Computed values

1. gas-phase dissociative electron attachment e⁻ + GaMe2(OEt) → GaMe2⁻ + OEt: CCSD(T)//ωB97X-D3(BJ) (remark: not checked against measurements; a structure keeps a stray imaginary mode) E_th (thermochemical, 0 K) 3.17 eV
2. wurtzite Al0.75Sc0.25N co-doped with Ca (4.17% of cation sites) and Si (4.17% of cation sites), stress-free, one quasi-random Al32Sc12Si2Ca2N48 cell: HSE (remark: the same calculation in r2SCAN+rVV10 missed its lab check) kt² 15.3 %
3. gas-phase abstraction from TiCl4 by atomic hydrogen to form TiCl3 and HCl: ωB97X-D3(BJ) Hirshfeld charge of Ti in the first product 0.49 e, length of the newly formed H–Cl bond in the second product 1.28 angstrom, BO_Mayer(H–Cl) of the new bond in product 2 0.99
4. wurtzite-type ZnO with magnesium substituted on 16.7% of the cation sites, (0001) film at +3% biaxial strain, one quasi-random Zn40Mg8O48 cell, uniform polarization reversal through the layered hexagonal structure: GGA-PBEsol (remark: not checked against measurements) ferroelectric switching barrier 91.4 meV per formula unit, relative energy of the reversed state (initial state = 0, dopants not redistributed) -0.1 meV per formula unit